Calculated properties

Nb3Cd2 (space group Fmmm); DFT-r2SCAN; theoretical density: 8.703 g/cm^3; average nearest-neighbour interatomic distance: 2.859 Å; average distance from Nb to its 8 nearest neighbors: 2.856 Å
TaNb3S8 (space group Immm); DFT-r2SCAN; theoretical density: 4.868 g/cm^3; average nearest-neighbour interatomic distance: 2.421 Å; cell length a: 6.721 Å; lattice parameter b: 8.519 Å; c lattice constant: 8.533 Å; average distance from Nb to its 6 nearest neighbors: 2.458 Å
La2BiSbO8 (space group C2); DFT-HSE06; theoretical density: 7.130 g/cm^3; average nearest-neighbour interatomic distance: 2.061 Å; cell length a: 7.288 Å; lattice parameter b: 11.46 Å; c lattice constant: 5.201 Å; β angle of the conventional unit cell: 127.8 deg
Y4HfZrC6 (space group C2/m); DFT-r2SCAN; theoretical density: 6.408 g/cm^3; average nearest-neighbour interatomic distance: 2.426 Å; cell length a: 18.29 Å; lattice parameter b: 3.478 Å; c lattice constant: 6.014 Å; β angle of the conventional unit cell: 109.2 deg
Cu3Au5In (space group Imm2); DFT-r2SCAN; theoretical density: 14.82 g/cm^3; average nearest-neighbour interatomic distance: 2.690 Å; cell length a: 3.969 Å; lattice parameter b: 8.510 Å; c lattice constant: 8.562 Å; average distance from Cu to its 12 nearest neighbors: 2.784 Å
BaSr3O8 (space group Fmmm); DFT-HSE06; theoretical density: 4.575 g/cm^3; average nearest-neighbour interatomic distance: 1.849 Å; cell length a: 8.542 Å; lattice parameter b: 8.974 Å; c lattice constant: 10.00 Å; average distance from Sr to its 8 nearest neighbors: 2.586 Å
InGa3Sb4 (space group Pm-3m); DFT-r2SCAN; theoretical density: 6.759 g/cm^3; average nearest-neighbour interatomic distance: 2.920 Å; cell length a: 5.841 Å; average distance from In to its 6 nearest neighbors: 2.920 Å; average distance from Ga to its 6 nearest neighbors: 2.920 Å
ZrNb3Ta2Au4 (space group Amm2); DFT-r2SCAN; theoretical density: 13.96 g/cm^3; average nearest-neighbour interatomic distance: 2.845 Å; cell length a: 4.837 Å; lattice parameter b: 4.839 Å; c lattice constant: 15.44 Å; average distance from Nb to its 14 nearest neighbors: 3.057 Å